Simulation summary

1. orthorhombic Cr3Au5 [Cmmm]: PBEsol (remark: not the ground state; doubtful: it relaxed to a cell whose proportions differ from the given one's by over 8%) average volume per atom 16.3 Å³/atom
2. hexagonal BaAgHgGa3 [P6_3/mmc]: PET-MAD-S 1.6 (machine-learned potential) average volume per atom 22.9 Å³/atom
3. orthorhombic ordered PbTe0.5Se0.5 [Pmmm]: HSE06 average volume per atom 32.0 Å³/atom
4. orthorhombic TiTa2Si6 [C222]: PET-MAD-S 1.6 (machine-learned potential) average volume per atom 14.1 Å³/atom
5. tetragonal ordered Ga0.8Al0.2Sb [I-4m2]: PET-OMAD-S (machine-learned potential) average volume per atom 28.6 Å³/atom
6. CsAuTe2Se [C2/c]: PBEsol average volume per atom 34.4 Å³/atom
7. monoclinic Zr2VCoCu2 [C2/m]: PET-OMat-S (machine-learned potential) average volume per atom 15.1 Å³/atom
8. orthorhombic Ni2AgSn [Ama2]: PET-MAD-S 1.6 (machine-learned potential) average volume per atom 14.5 Å³/atom
9. VWO5 [C2/c]: PBEsol average volume per atom 14.5 Å³/atom
10. ZrSnS4 [Imma]: PBEsol average volume per atom 23.1 Å³/atom
11. monoclinic InAl4BP6 [Cm]: HSE06 average volume per atom 19.7 Å³/atom
12. trigonal HfP2O6ClF [P3m1]: rev-vdW-DF2 average volume per atom 15.8 Å³/atom
13. trigonal NaCu4Se4 [P-3m1]: r2SCAN average volume per atom 19.4 Å³/atom
14. MgYRh2Sn2 [C2/m]: r2SCAN average volume per atom 20.1 Å³/atom
15. tetragonal BaCo2B2 [I4/mmm]: r2SCAN average volume per atom 14.9 Å³/atom
16. cubic Fr2TeCl6 [Fm-3m]: PBEsol average volume per atom 32.6 Å³/atom